Formula  Symmetry  Case  Method  Calculated bandgap [eV]
ScFe5  P6/mmm  at 2 GPa  GGA-PBE  0.00